Computed values

[HSE06 hybrid DFT] a Ge dangling bond (backed by three O) with added F near the interface of GeO2 on Ge(001), 3.6 Å into the amorphous GeO2 from interface 2 (remark: one site in one model; a nearby site is lower; a lower state of another sort isn't counted; the site was built around H, so may be tight; a lower structure may be missing; not checked against measurements): E_bind(F) referenced to F interstitial 4.5 Å deep in a-GeO2, EF = (EV + EC)/2 of Ge, positive for binding = 2.17 eV